Calculated properties

| Formula | Space group | Theory | Result |
|---|---|---|---|
| In3GaO6 | Cmc21 | r2SCAN | electron effective mass along the c axis 0.20 m0; electron effective mass along the a axis 0.20 m0; electron effective mass along the b axis 0.21 m0 |
| Cu2SeF | C2/m | r2SCAN | 3d-projected local density of states at the Fermi level per eV per copper atom 0.43; 4p-projected local density of states at the Fermi level per eV per selenium atom 0.60; 2p-projected local density of states at the Fermi level per eV per fluorine atom 0.10 |
| SrNi2As2 (strontium nickel arsenide) | I4/mmm | r2SCAN | Ni 3d PDOS per atom integrated over occupied states 8.9; Ni 3d-band center vs. EF (occupied states) -2.11 eV; As 4s PDOS per atom integrated over occupied states 1.7; As 4s-band center vs. EF (occupied states) -11.75 eV; As 4p PDOS per atom integrated over occupied states 4.1; As 4p-band center vs. EF (occupied states) -3.92 eV |
| Hf2Nb4C3S3 | C2/c | r2SCAN | shortest Nb–C bond length 2.22 Å; shortest Hf–C bond length 2.24 Å; shortest Hf–S bond length 2.62 Å |
| Sc4GaSbO | Cmcm | r2SCAN | Sb 5s PDOS per atom integrated over occupied states 1.5; Sb 5s-band center vs. EF (occupied states) -10.49 eV; Sb 5p PDOS per atom integrated over occupied states 4.0; Sb 5p-band center vs. EF (occupied states) -3.64 eV; O 2p PDOS per atom integrated over occupied states 4.9; O 2p-band center vs. EF (occupied states) -6.86 eV |
| CrSiO2 | P2/c | r²SCAN+U | C11 374 GPa; C12 110 GPa; C13 76.9 GPa; C22 218 GPa; C23 81.7 GPa; C33 275 GPa |
| Au3GaAl | Pmmn | r2SCAN | D_calc 12.8 g/cm³ |
| HfVO4 | P2/c | r²SCAN+U | average electron effective mass 5.60 m0 |
| La8NiRh2C | P2/m | r2SCAN | DOS at the Fermi level 1.10 per eV per atom |
| CsAgBe2F6 (cesium silver beryllium fluoride) | C2/c | r2SCAN | theoretical VBM–CBM gap 3.83 eV |
| RbNiU2S4 (rubidium nickel uranium sulfide) | Cmcm | r2SCAN | electric field gradient Vzz at Rb -2.91 ×10²¹ V/m²; EFG asymmetry parameter η at the Rb site 0.36; absolute value of eQV_zz/h at the rubidium nucleus 9.39 MHz; highest NQR transition frequency for Rb 4.79 MHz; electric field gradient Vzz at Ni 4.97 ×10²¹ V/m²; EFG asymmetry parameter η at the Ni site 0.02 |
| IrMoO6 (iridium molybdenum oxide) | P2_1/c | HSE06 | theoretical VBM–CBM gap 0.00 eV |